First-principles data

PET-MAD-S 1.6+D3(BJ) (machine-learned potential) run on LiCaP (space group P-62m) finished: average volume per atom = 19.0 Å3/atom
PBE+D3(BJ) run on gamma-GaSe (space group R3m), neutral Ga vacancy (site 2 of 2), 28-atom cell finished: average nearest-neighbor outward relaxation at the defect site = -0.087 Å, maximum change in position of a host atom = 0.440 Å
DFT-PBE run on chalcopyrite CuAlS2 (space group I-42d), (110) surface, 3.8 Å film finished: conduction band minimum below the vacuum level = 3.32 eV
BLYP run on Ge₃O₈Si (space group #71), B at the Ge position (site 1 of 2), 16.7% B doping finished: computed width of the largest electronic gap close to EF = 2.642 eV, computed energy separation between the highest filled and lowest empty states = 0.000 eV
DFT-PBE run on HfZr3O8 (space group I-42m), Nb substituting for Zr (site 1 of 2), 1 in 6 finished: computed width of the largest electronic gap close to EF = 3.192 eV, computed energy separation between the highest filled and lowest empty states = 0.324 eV
DFT-PBEsol run on LaMn2Si2 (space group I4/mmm), (101) surface, 11.1 Å film finished: DOS within ~0.2 eV of EF = 0.795 states/eV per atom, spin polarisation in the vicinity of the Fermi level = -3.79 %, largest local magnetic moment (spin contribution) = 2.632 μB
PBE+D3(BJ) run on As (space group Cmce), sheet, 1 layer finished: ionisation energy = 4.13 eV
DFT-PBE run on (100)-oriented O₄TiW surface (space group #119), 5.9 Å thick film finished: WF = 4.34 eV
DFT-PBE run on (100)-oriented CdTe₂Zn surface (space group #31), 6.8 Å thick film finished: conduction band minimum below the vacuum level = 3.58 eV
DFT-PBEsol run on Ga₂InO₆Sc (space group #156), neutral missing O atom (next to 1 Ga and 3 In), 30-atom simulation cell finished: average nearest-neighbor outward relaxation at the defect site = -0.031 Å, maximum change in position of a host atom = 0.226 Å
DFT-PBE run on CuAl2-type AgIn₂, neutral missing In atom, Ag-rich limit, 24-atom supercell finished: formation enthalpy = 0.62 eV
DFT-PBE run on YLuO3 (space group P3m1), (11-20) surface, 3.6 Å film finished: surface energy σ = 1.17 J m⁻²